crystal, symmetry, theory, work function [eV]
(10-12)-oriented Ti2GeN surface, P6_3/mmc, DFT-r2SCAN, 3.59